Computed values

With r²SCAN on HSE06 geometries, we obtain for a Ge–Zr defect pair (Ge_{Al}–Zr_{Al}) in α-Al2O3 (charge +1, spin 1/2, about C3 symmetry, nucleus: Al with 6 O at 1.82 to 2.03 Å, 3.76 Å from the atom with the most spin, mean of 3 alike) (remark: this charge is never the stable one; the isotropic part lacks core polarization) an isotropic ²⁷Al hyperfine coupling a of 8.14 MHz and an axial ²⁷Al hyperfine coupling b (A∥ = a + 2b) of 0.93 MHz.
With PBEsol on HSE06 geometries, we obtain for substitutional Sb on the N site (Sb_{N}) in AlN (charge +3, spin 3/2, about C3v symmetry, nucleus: Al with 4 N at 1.84 to 1.96 Å and 1 Al at 2.55 Å, 4.62 Å from the atom with the most spin, mean of 3 alike) (remark: the ground state is unsure; the isotropic part lacks core polarization) an isotropic ²⁷Al hyperfine coupling a of 4.36 MHz and an axial ²⁷Al hyperfine coupling b (A∥ = a + 2b) of 1.03 MHz.